Calculated properties

r2SCAN+rVV10 predicts that the (111) surface of In4SeS5 [Pmmn] (remark: about 0.6 eV more on a face of like energy; a learned potential puts a cut that couldn't be used 0.05 J/m² lower; the crystal distorts in a learned potential) has an electron affinity (semilocal DFT) of 5.48 eV and a semi-local DFT ionization potential (IP) of 6.28 eV.
r2SCAN+rVV10 gives a (011)-oriented surface of triclinic AsSe2S [P1] an electron affinity (semilocal DFT) of 4.84 eV and a semi-local DFT ionization potential (IP) of 5.23 eV.